Computed values

When a Si vacancy near the interface of nitrided SiO2 on Si0.75Ge0.25(110) strained to Si (z = 2.7 Å into Si0.75Ge0.25, with z = 0 at interface 1, site surrounded by 2 Ge and 2 Si nearest neighbours) is calculated with HSE06 (remark: one site in one model; a nearby site is lower; a lower state of another sort isn't counted; the defect moves or rebonds away from this site; includes a wider rearrangement of the stack; its rebonding leaves an atom further out short of a bond; not converged with the cell's size; this method missed its lab check), the transition level above valence band of Si0.75Ge0.25 (+1/0) is 0.10 eV, the transition level below conduction band of Si0.75Ge0.25 (+1/0) is 0.80 eV, the transition level above valence band of amorphous SiO2 (+1/0) is 3.87 eV and the transition level below conduction band of amorphous SiO2 (+1/0) is 3.61 eV.
We ran TASK on N on Si's site near the interface of pseudomorphic Si0.75Ge0.25 on Si(001) (Si0.75Ge0.25 side of interface 1, d = 3.1 Å) (remark: one site in one model; one charge is only metastable; the same calculation in HSE06 missed its lab check) and found that its transition level above valence band of Si0.75Ge0.25 (+1/0) is -0.17 eV.
When the oxygen monovacancy in the near-interface region of HfO2/SiO2 on (001) Si0.75Ge0.25 under Si-matched in-plane strain (located 1.3 Å into the amorphous SiO2 film from interface 1, the upper (001) Si0.75Ge0.25 surface, bonded to 2 Si atoms) is calculated with TASK (remark: one site in one model; one charge is only metastable; not converged with the cell's size; the same calculation in HSE06 missed its lab check), the transition level above valence band of Si0.75Ge0.25 (+2/+1) is -0.23 eV, the transition level above valence band of Si0.75Ge0.25 (+2/0) is -0.88 eV and the transition level above valence band of Si0.75Ge0.25 (+1/0) is -1.54 eV.